A Ru atom (bonded to 4 O, and to 2 O of the surface) of intact adsorbed RuO4 on hydroxylated m-HfO2(-111) surface with terminal OH, bridging OH and H2O coverages of 2.3, 2.3 and 2.3 nm⁻² (coverage 0.76 × 10¹⁴ cm⁻²) was studied in r2SCAN+rVV10 (remark: a bond of the surface opens), where its shortest bond length Ru-O equals 1.69 Å, its longest bond length Ru-O equals 1.81 Å, its shortest bond length Ru-O (to the surface) equals 2.19 Å, its longest bond length Ru-O (to the surface) equals 2.28 Å and its height above the adsorbate-free surface's top heavy atom equals 0.7 Å.